DFT results

* Au2Hg (space group Immm, #71): r²SCAN+rVV10 G 11 GPa, Young's modulus (Y) 31 GPa
* In3NiRhRuZr3 (space group P-6, #174): DFT-r2SCAN G 41.5 GPa, Young's modulus (Y) 113 GPa
* Sb2SeSr4 (space group Cc, #9): r²SCAN+rVV10 G 22 GPa, Young's modulus (Y) 54 GPa
* BrCl3CuPd (space group Pbam, #55): r²SCAN+rVV10 G 10 GPa, Young's modulus (Y) 25 GPa
* famatinite In0.25Ga0.75As: r²SCAN+rVV10 G 42 GPa, Young's modulus (Y) 104 GPa
* rock-salt LuTe (space group Fm-3m, #225): DFT-r2SCAN G 21 GPa, Young's modulus (Y) 59 GPa
* ordered W0.75Mo0.25 (space group Pm-3n, #223): DFT-r2SCAN G 136 GPa, Young's modulus (Y) 356 GPa
* MoO4Si (space group Cc, #9): r²SCAN+U G 99 GPa, Young's modulus (Y) 256 GPa
* Bi2SnTe4 (space group R-3m, #166): r²SCAN+rVV10 G 23 GPa, Young's modulus (Y) 55 GPa
* Ti2V2W2Zn (space group I4/mmm): DFT (LDA) G 40 GPa, Young's modulus (Y) 113 GPa
* AlNi2Te (space group P4/nmm, #129): r²SCAN+rVV10 G 26 GPa, Young's modulus (Y) 67 GPa
* Li2Ge2(AsO6)(AsO4) (space group R3): DFT-r2SCAN G 26 GPa, Young's modulus (Y) 70 GPa